{"compound": "monoclinic Pd₈SnGe", "space_group": "C2/m", "method": "DFT-r2SCAN", "remark": "without LO-TO splitting", "highest phonon wavenumber at q = 0 (without LO–TO splitting) [cm-1]": 252}
{"compound": "rhombohedral Ga₃Al₂P₂Bi₃", "space_group": "R3m", "method": "AM05", "electronic density of states near the Fermi level (within about 0.2 eV) [states/eV per atom]": 0.063}
{"compound": "tetragonal Hf₂WIn", "space_group": "P4/mmm", "method": "DFT-HSE06", "volume [Å³ per atom]": 20.1}
{"compound": "LaZr3", "space_group": "Cmmm", "method": "MACE-MPA-0 (machine-learned potential)", "lowest optical-branch frequency at the BZ center (negative for an imaginary mode) [cm-1]": 22.03}
{"compound": "cubic Ba₄O₃", "space_group": "P-43m", "method": "DFT-PBEsol", "formation enthalpy [eV atom⁻¹]": -2.14}
{"compound": "tetragonal V₃Mo₅", "space_group": "P4/mmm", "system": "at a pressure of 8 GPa", "method": "optB88-vdW", "computed bandgap energy [eV]": 0.00}
{"compound": "orthorhombic GeSi₃", "space_group": "Cmcm", "method": "DFT-r2SCAN", "volume [Å³ per atom]": 20.7}
{"compound": "orthorhombic CoCuTi₂", "space_group": "Imm2", "system": "at the lattice parameters of CoCuAl₂", "method": "HSE12s", "remark": "doubtful: it relaxed to a cell whose proportions differ from the given one's by over 8%", "computed bandgap energy [eV]": 0.00}
{"compound": "NaAuCdS2", "space_group": "P3m1", "method": "PET-OMat-S (machine-learned potential)", "remark": "without LO-TO splitting", "highest phonon wavenumber at q = 0 (without LO–TO splitting) [cm-1]": 229}
{"compound": "Ti3BC3", "space_group": "P4/mmm", "method": "PET-OMAD-S (machine-learned potential)", "elastic constant C44 [GPa]": 66.74, "Poisson's ratio (Hill)": 0.261, "longitudinal sound velocity v_l (polycrystalline) [km/s]": 8.952, "polycrystalline shear wave velocity [km/s]": 5.094, "θ_D from elastic constants [K]": 790.7}
{"compound": "tetragonal ScRh₂NiB", "space_group": "P4/mmm", "system": "+3% biaxial strain in (110), no Poisson relaxation", "method": "MACE-MPA-0 (machine-learned potential)", "remark": "without LO-TO splitting", "highest phonon wavenumber at q = 0 (without LO–TO splitting) [cm-1]": 468}
{"compound": "Cd3SnS2Se2", "space_group": "Cmmm", "method": "r2SCAN+SOC", "formation enthalpy [eV atom⁻¹]": -0.60}
{"compound": "tetragonal Li₂GaAlSe₄", "space_group": "I-42m", "method": "DFT-PBEsol", "formation enthalpy [eV atom⁻¹]": -0.95}
{"compound": "tetragonal LaCd₂SnGe", "space_group": "I4mm", "method": "HISS", "electronic density of states near the Fermi level (within about 0.2 eV) [states/eV per atom]": 0.272}
{"compound": "monoclinic Sr₂ZrTiO₆", "space_group": "C2/m", "system": "under biaxial strain of +0.8% in the (001) plane", "method": "DFT-r2SCAN", "E(ε) − E(0) [meV atom⁻¹]": 1.608, "mean in-plane stress σ_∥ (positive = tensile) [GPa]": 2.473}
{"compound": "orthorhombic H₅NCl₂", "space_group": "Imm2", "method": "r2SCAN+D3(BJ)", "volume [Å³ per atom]": 13.6}